Ga8Te5SeS2 (Pm, No. 6)
functional: r2SCAN+D3(BJ)
hole mass (harmonic mean over directions): 0.347 m_e
energy of mixing from Ga8Te5Se3 and Ga8Te5S3 in the Pm structure: 1.427 meV/atom

MgLaCuAsP (Cm, No. 8)
functional: AM05
hole mass (harmonic mean over directions): 0.366 m_e

Pt4I3Br9 (P1, No. 1)
functional: DFT (PBEsol)
remark: doubtful
hole mass (harmonic mean over directions): 0.870 m_e

Ta2W2O11 (R-3m, No. 166)
functional: rVV10
remark: doubtful
hole mass (harmonic mean over directions): 2.342 m_e

CdZnSn2As4 (I-4)
functional: TASK
hole mass (harmonic mean over directions): 0.095 m_e

Se5S3 (P1, No. 1)
functional: r2SCAN+D3(BJ)
remark: doubtful
hole mass (harmonic mean over directions): 0.376 m_e

Ag2HgSnS3Te (Cm)
functional: HSE06 hybrid DFT
remark: doubtful
hole mass (harmonic mean over directions): 0.291 m_e

Bi5SbTe9 (Cm)
functional: r2SCAN+D3(BJ)
hole mass (harmonic mean over directions): 0.187 m_e

Ba4SrCaO6 (C2/m, No. 12)
functional: r2SCAN meta-GGA
remark: doubtful
hole mass (harmonic mean over directions): 0.965 m_e

HgB2SnO6 (R-3, No. 148)
functional: SCAN+rVV10
hole mass (harmonic mean over directions): 1.650 m_e

Ra2ScSbO6 (Fm-3m)
functional: revTPSS
remark: doubtful
hole mass (harmonic mean over directions): 1.293 m_e

Fr2SbAs2 (C2/m)
functional: HSE06 hybrid DFT
hole mass (harmonic mean over directions): 0.585 m_e
energy of mixing from Fr2Sb3 and Fr2As3 in the Fmmm structure: 16.13 meV/atom

TlHfSe2Cl (P21/m, No. 11)
functional: DFT (PBEsol)
hole mass (harmonic mean over directions): 0.700 m_e
shear modulus (Hill average): 11.99 GPa
Young's modulus (Hill average): 30.72 GPa
Poisson's ratio (Hill average): 0.281
longitudinal speed of sound in a polycrystal: 2.380 km/s

Sr2Pb4I5Br7 (Pm, No. 6)
functional: r2SCAN+rVV10
hole mass (harmonic mean over directions): 2.863 m_e
shear modulus (Hill average): 6.79 GPa
Young's modulus (Hill average): 17.65 GPa
highest zone-centre vibration of the computed cell: 165.6 cm⁻¹
energy of mixing from SrPb2Br6 and SrPb2I6 in the R-3m structure: 7.762 meV/atom
Poisson's ratio (Hill average): 0.299

MgBeZnTe3 (P3m1, No. 156)
functional: r2SCAN meta-GGA
hole mass (harmonic mean over directions): 0.317 m_e

Ag2HgSiS3Te (Cm, No. 8)
functional: r2SCAN meta-GGA
hole mass (harmonic mean over directions): 0.743 m_e